Calculated properties

[r2SCAN] amorphous form of InGaZnO₄, In atom (bonded to 6 O; 2.99 Å from the defect) at interstitial H (charge -1; as a hydroxyl; nearest metals Ga at 2.2 Å, Zn at 2.3 Å, Ga at 2.7 Å, Ga at 2.7 Å and In at 3.0 Å) (remark: not checked against measurements; a learned potential made the glass; metals trap two of the electrons, and in HSE06 such forms are almost never as stable as charge +1; without the cell's charged background, about 0.2 eV higher per unit of positive charge; with the core hole its sign may differ): initial-state In 1s binding-energy shift (relative to its element's mean in the defect-free film) = 0.11 eV, initial-state In 1s binding-energy shift (relative to the same atom without the defect) = 0.14 eV